## Ir(111) with a quarter monolayer of O adsorbed at fcc hollows in a (2×2) pattern, Se atom (bonded to 2 H, and to Ir of the surface) of intact adsorbed H2Se, adsorbed at an areal density of 0.98/nm²
RPBE ΔSCF on r2SCAN+rVV10 geometries results
remark: not checked against measurements
core-level Se 3d5/2 binding-energy shift (relative to Se bonded to 2 H in gaseous H2Se, after adding the adsorbate-free surface's work function): -0.89 eV

## CoSi2(111) without adsorbates, its outer trilayer consisting of one Co plane between two Si planes, Se atom (in HSe; bonded to H, and to Si and Co of the surface) of reacted H2Se (split into HSe (on Co and Si) and H (on Co)), adsorbed at an areal density of 0.91/nm²
RPBE ΔSCF on r2SCAN+rVV10 geometries results
remark: not checked against measurements; other products may be lower
core-level Se 3d5/2 binding-energy shift (relative to Se bonded to 2 H in gaseous H2Se, after adding the adsorbate-free surface's work function): -2.40 eV